Computed values

We ran transition-state theory on HSE06-D3(BJ)//r²SCAN+rVV10 on bis(ethylcyclopentadienyl)ruthenium adsorbed on a full inhibitor layer of aniline (bound by aniline + OH* → C6H6N* + H2O; 4.6 per nm²), less one molecule per cell, on hydroxylated m-HfO2(-111) (2.3 terminal OH/nm², 2.3 bridging OH/nm²) (1.31 nm² cell) (remark: not checked against measurements; with estimated vibrations) and found that its Arrhenius E_a for molecular desorption at 250 °C is 0.73 eV, its 150 °C rate constant for desorption as the intact molecule, as log10(k/s⁻¹) is 9.6, its 250 °C rate constant for desorption as the intact molecule, as log10(k/s⁻¹) is 11.2 and its 350 °C rate constant for desorption as the intact molecule, as log10(k/s⁻¹) is 12.3.
When (1,3-cyclohexadiene)(methylcyclopentadienyl)iridium adsorbed on a full inhibitor layer of (dimethylamino)trimethylsilane (bound by SiMe3(NMe2) + H* → SiC3H9* + C2H7N; 2.8 per nm²), less one molecule per cell, on amorphous SiO2 with 4.1 OH per nm² (1.45 nm² cell) is calculated with transition-state theory on HSE06-D3(BJ)//r²SCAN+rVV10 (remark: not checked against measurements; one patch of a glass that a learned potential made; the slab has a lower form; with estimated vibrations), the Arrhenius E_a for molecular desorption at 250 °C is 0.68 eV, the 150 °C rate constant for desorption as the intact molecule, as log10(k/s⁻¹) is 10.2, the 250 °C rate constant for desorption as the intact molecule, as log10(k/s⁻¹) is 11.8 and the 350 °C rate constant for desorption as the intact molecule, as log10(k/s⁻¹) is 12.8.
When methoxo(methyl)bis(methylcyclopentadienyl)hafnium adsorbed on a full inhibitor layer of butanethiol (bound by BuSH → C4H9S* + ½ H2; 6.1 per nm²), less one molecule per cell, on bare (110) face of tungsten (1.48 nm² cell) is calculated with transition-state theory on r²SCAN+rVV10 (remark: not checked against measurements; the reference layer relaxed to a lower form; with estimated vibrations), the Arrhenius E_a for molecular desorption at 250 °C is 0.61 eV, the log10 A (s⁻¹), molecular desorption, 250 °C is 18.8, the 150 °C rate constant for desorption as the intact molecule, as log10(k/s⁻¹) is 11.5 and the 250 °C rate constant for desorption as the intact molecule, as log10(k/s⁻¹) is 12.9.
We ran transition-state theory on optB88-vdW//r²SCAN+rVV10 on tricarbonyl(cycloheptatriene)molybdenum adsorbed on a full inhibitor layer of trimethoxy(propyl)silane (bound by Si(nPr)(OMe)3 → SiC5H13O2* + CH3O*; 1.7 per nm²), less one molecule per cell, on bare TiN(100) surface (1.78 nm² cell) (remark: not checked against measurements; with estimated vibrations) and found that its Arrhenius E_a for molecular desorption at 250 °C is 1.83 eV, its 150 °C rate constant for desorption as the intact molecule, as log10(k/s⁻¹) is -1.6, its 250 °C rate constant for desorption as the intact molecule, as log10(k/s⁻¹) is 2.6 and its 350 °C rate constant for desorption as the intact molecule, as log10(k/s⁻¹) is 5.4.